DFT results

GaNi$_2$Tm$_6$ (Immm, #71) / r2SCAN meta-GGA / plasma frequency 1.78 eV / rms Fermi velocity 1.89 ×10⁵ m/s / resistivity times mean free path 33.1 ×10⁻¹⁶ Ω m² / lowest plasma frequency 1.57 eV / highest plasma frequency 2.01 eV / resistivity times mean free path along best axis 27.1 ×10⁻¹⁶ Ω m²
ScNb2Co9 (R-3m) / r2SCAN meta-GGA / plasma frequency 2.64 eV / rms Fermi velocity 1.84 ×10⁵ m/s / resistivity times mean free path 15.4 ×10⁻¹⁶ Ω m² / lowest plasma frequency 2.36 eV / highest plasma frequency 2.77 eV / resistivity times mean free path along best axis 14.0 ×10⁻¹⁶ Ω m²
Ir2FeGa (P4/mmm) / r2SCAN meta-GGA / plasma frequency 4.99 eV / rms Fermi velocity 6.99 ×10⁵ m/s / resistivity times mean free path 15.6 ×10⁻¹⁶ Ω m² / lowest plasma frequency 4.08 eV / highest plasma frequency 5.39 eV / resistivity times mean free path along best axis 12.9 ×10⁻¹⁶ Ω m²
Y2CoAuAl4 (Amm2) / r2SCAN meta-GGA / plasma frequency 3.60 eV / rms Fermi velocity 4.87 ×10⁵ m/s / resistivity times mean free path 19.9 ×10⁻¹⁶ Ω m² / lowest plasma frequency 2.43 eV / highest plasma frequency 4.57 eV / resistivity times mean free path along best axis 12.5 ×10⁻¹⁶ Ω m²